Relaxed structures from a DFT study of the reaction SiH3N(CH3)2* → N(CH3)2* + SiH3* on Si-terminated C54-TiSi2(111) precovered with 3.9 (Cp) per nm²

They can include metastable forms and reference structures, such as a clean host or a free molecule. Learned potentials proposed many of the starting structures, and made any amorphous part.

A slab (C35H35Si64Ti32), relaxed in rev-vdW-DF2 with the first 40 atoms held:
166
Lattice="13.9682 0 0 -5.9337 13.0041 0 0 0 25" pbc="T T F"
Si 10.981 0.555 6
Si 1.509 2.181 6
Si 6.006 3.806 6
Si 10.502 5.432 6
Si 1.03 7.057 6
Si 5.526 8.683 6
Si -3.946 10.308 6
Si 0.551 11.934 6
Si 8.08 1.548 6.934
Si -1.392 3.174 6.934
Si 3.104 4.799 6.934
Si 7.601 6.425 6.934
Si -1.871 8.05 6.934
Si 2.625 9.676 6.934
Si 7.122 11.301 6.934
Si -2.35 12.927 6.934
Ti 13.449 0.798 7.256
Ti 3.977 2.423 7.256
Ti 8.473 4.049 7.256
Ti -0.999 5.674 7.256
Ti 3.498 7.3 7.256
Ti 7.994 8.925 7.256
Ti -1.478 10.551 7.256
Ti 3.019 12.176 7.256
Ti 6.051 0.165 8.19
Ti 10.548 1.791 8.19
Ti 1.076 3.416 8.19
Ti 5.572 5.042 8.19
Ti 10.068 6.667 8.19
Ti 0.597 8.293 8.19
Ti 5.093 9.918 8.19
Ti -4.379 11.544 8.19
Si 1.948 1.04 8.512
Si 6.445 2.666 8.512
Si 10.941 4.291 8.512
Si 1.469 5.917 8.512
Si 5.965 7.542 8.512
Si -3.506 9.168 8.512
Si 0.99 10.793 8.512
Si 5.486 12.419 8.512
Si 8.482 0.46 9.448
Si 3.507 3.704 9.45
Si 7.537 10.19 9.442
Si 12.999 2.08 9.457
Si 8.03 5.327 9.451
Si -1.457 6.949 9.453
Si 3.027 8.59 9.463
Si -1.954 11.835 9.454
Si 4.341 1.293 9.731
Si 8.847 2.915 9.74
Si -0.626 4.542 9.73
Si 3.858 6.163 9.725
Si 8.365 7.784 9.714
Si -1.115 9.412 9.746
Si 7.879 12.655 9.717
Si 3.372 11.055 9.756
Si 10.946 0.698 10.534
Si 1.408 2.297 10.572
Si 5.973 3.926 10.563
Si 10.41 5.536 10.592
Si 0.949 7.164 10.595
Si 5.45 8.764 10.554
Si -4.023 10.42 10.573
Si 0.474 12.041 10.554
Ti 6.819 1.51 11.146
Ti 6.355 6.4 11.12
Ti -3.118 8.017 11.144
Ti 5.86 11.262 11.112
Ti -3.623 12.913 11.142
Ti 11.332 3.172 11.172
Ti 1.853 4.773 11.155
Ti 1.347 9.655 11.17
Ti 13.416 0.872 11.905
Ti 3.902 2.487 11.93
Ti 8.409 4.152 11.926
Ti -1.114 5.734 11.905
Ti 3.4 7.363 11.912
Ti 7.89 8.992 11.868
Ti -1.6 10.588 11.969
Ti 2.975 12.254 12.029
Si 4.772 0.102 12.213
Si 9.299 1.788 12.2
Si 4.312 5.008 12.187
Si 8.829 6.647 12.232
Si 3.764 9.877 12.191
Si 8.349 11.476 12.227
Si -0.16 3.389 12.27
Si -0.624 8.202 12.274
Si 11.136 0.229 12.87
Si 6.079 3.454 12.928
Si 5.627 8.502 12.926
Si -3.919 9.887 13.024
Si 0.611 11.635 12.984
Si 1.626 1.877 13.065
Si 1.16 6.73 13.116
Si 10.634 5.233 13.181
H 13.371 1.024 13.986
H 8.26 4.42 13.994
C 12.377 0.603 14.351
C 7.254 4.057 14.376
H 8.669 0.307 14.576
H -1.227 9.914 14.591
H 6.281 6.089 14.714
C 2.462 12.264 14.656
H 11.291 2.538 14.793
C 3.347 11.194 14.818
H 4.43 11.252 14.758
H 1.73 0.337 14.94
H 4.198 1.435 14.916
H 0.87 5.116 14.888
H 3.534 5.357 14.889
H -3.4 8.371 14.885
C -3.427 9.47 14.92
C 1.912 1.423 14.988
C 1.375 6.094 14.987
C -2.171 10.231 15.04
H 7.195 11.55 14.961
C 1.104 11.77 14.957
H 7.894 2.003 15.128
C 6.539 5.116 15.131
C 11.587 1.562 15.158
H 9.93 4.005 15.204
C 10.482 4.962 15.161
C 6.627 12.437 15.238
C 3.286 1.862 15.336
C 7.391 2.94 15.347
C 2.61 10.051 15.259
C 2.804 5.998 15.379
H 3.034 9.065 15.432
C 1.284 10.399 15.396
H 0.348 12.435 15.387
H 8.726 6.376 15.532
H -1.396 4.209 15.705
H 0.488 9.737 15.723
C 9.733 6.07 15.809
C -4.371 10.147 15.798
H -0.046 2.122 15.919
C 1.037 2.22 15.862
C -2.199 4.917 15.902
C -2.402 11.318 15.856
C 0.782 7.003 15.988
H -0.265 7.298 15.99
H 8.571 9.821 15.965
H -1.697 12.109 16.105
C 3.199 2.87 16.258
C -3.758 11.261 16.328
C 11.3 0.985 16.366
C 6.268 4.647 16.384
C 5.981 12.683 16.419
C 6.791 3.305 16.518
C 3.01 6.782 16.479
C 1.811 3.091 16.584
H 4.034 3.428 16.673
C 10.502 6.604 16.8
C -2.211 5.883 16.864
C 1.755 7.399 16.86
H 3.96 6.929 16.994
H -4.22 11.992 16.991
H 10.702 1.434 17.158
H 5.735 5.19 17.165
H 1.447 3.837 17.291
H 5.917 11.996 17.263
H 6.707 2.686 17.411
H 10.227 7.44 17.443
H -1.409 6.086 17.573
H 1.628 8.093 17.691
